tetragonal Sc-Mg-Sn compound Sc6MgSn [P4/mmm, No. 123] by r²SCAN -> width of the photon-energy range with hyperbolic dispersion 0.00 eV, absorptive part ε2 of the interband dielectric function averaged from 800 to 2500 nm 36
hexagonal Ca-Ni-Al compound CaNi3Al2 [P6/mmm, No. 191] by r²SCAN -> width of the photon-energy range with hyperbolic dispersion 0.00 eV, absorptive part ε2 of the interband dielectric function averaged from 800 to 2500 nm 43
orthorhombic La-Y-Ni compound La3YNi4 [Pmm2, No. 25] by r²SCAN -> width of the photon-energy range with hyperbolic dispersion 0.00 eV, absorptive part ε2 of the interband dielectric function averaged from 800 to 2500 nm 32
monoclinic Sc4CCl5 [C2/m, No. 12] by r²SCAN -> width of the photon-energy range with hyperbolic dispersion 1.14 eV, absorptive part ε2 of the interband dielectric function averaged from 800 to 2500 nm 3.6
tetragonal AgTe2Se3 [I4/mmm, No. 139] by r2SCAN+rVV10 -> width of the photon-energy range with hyperbolic dispersion 0.43 eV, absorptive part ε2 of the interband dielectric function averaged from 800 to 2500 nm 61
orthorhombic Ba2Ge3Si [Fmmm, No. 69] by r²SCAN -> width of the photon-energy range with hyperbolic dispersion 0.00 eV, absorptive part ε2 of the interband dielectric function averaged from 800 to 2500 nm 34
orthorhombic Sr3Ni6Si2P4 [Immm, No. 71] by r²SCAN -> width of the photon-energy range with hyperbolic dispersion 0.00 eV, absorptive part ε2 of the interband dielectric function averaged from 800 to 2500 nm 30
Ca3Pd7Ga2 [R-3m] by r²SCAN -> width of the photon-energy range with hyperbolic dispersion 0.00 eV, absorptive part ε2 of the interband dielectric function averaged from 800 to 2500 nm 44